PBEsol run on Co2Pt4Ni3 (C2/m, no. 12) finished: volume = 12.6 Å³ per atom
LAK run on ZrNbV4 (F-43m, no. 216), Ti substituting for Zr, sublattice concentration 1/4 (remark: doubtful: it includes the strain energy of another functional's geometry) finished: substitution energy = -0.14 eV
SevenNet-l3i5 (machine-learned potential) run on Zr2Nb3TaGe4 (Pm, no. 6) finished: energy of formation = -0.57 eV per atom
r2SCAN run on MgY4Te5 (I4/m, no. 87), (001)-oriented surface, t_film = 9.1 Å finished: density of states within about 0.2 eV of the Fermi level = 0.545 states/eV per atom
BEEF-vdW run on Ge6SSeTe4 (Pm, no. 6), neutral vacancy on the Ge sublattice (next to 2 S, 2 Se and 2 Te), calculated in a cell of 24 atoms finished: calculated widest gap near the Fermi level = 0.520 eV, calculated gap between filled and empty levels = 0.000 eV
AM05 run on Hf4ZnInC2 (P-6m2, no. 187), neutral vacancy on the Hf sublattice (site 2 of 2), 32-atom cell, chemical potentials of the pure elements (remark: doubtful: it includes the strain energy of another functional's geometry) finished: defect formation energy = 5.07 eV
PBEsol run on KNaZnO2 (C2/c, no. 15), (001)-oriented surface, t_film = 8.9 Å finished: calculated smallest direct gap = 1.716 eV
r2SCAN+D3(BJ) run on 4H(a)-tantalum diselenide, Pt substituting for Ta (site 1 of 3), sublattice concentration 1/16 (remark: doubtful: the cells may differ in a second way, such as a distortion that only some of them made, so their differences needn't come from the stated change) finished: lattice constant a = 3.444 Å, lattice constant c = 25.74 Å, change in volume per atom = 0.018 %
r2SCAN+rVV10 run on TaMoS3Te (Imm2, no. 44), neutral vacancy on the S sublattice (site 2 of 3), calculated in a cell of 24 atoms (remark: doubtful: the cells may differ in a second way, such as a distortion that only some of them made, so their differences needn't come from the stated change) finished: density of states within about 0.4 eV of the Fermi level = 0.385 states/eV per atom
PBEsol run on Ni2CuIn (I-4m2, no. 119) finished: density of states within about 0.2 eV of the Fermi level = 0.577 states/eV per atom, mean Fermi velocity = 4.906 10⁵ m/s, shear modulus (Hill average) = 50.94 GPa, Young's modulus (Hill average) = 138.5 GPa, elastic constant C11 = 201.1 GPa, elastic constant C12 = 144.2 GPa
LDA run on YAgS2 (C2, no. 5), (100)-oriented surface, t_film = 13.3 Å finished: electron affinity = 4.53 eV
EAM (force field) run on Ti2Au3 (I4/mmm, no. 139) (remark: doubtful: it relaxed to a cell whose proportions differ from the given one's by over 8%) finished: volume = 17.9 Å³ per atom